[r2SCAN+SOC] cubic La2MgSr (Fm-3m): mean atomic volume = 37.0 Å3/atom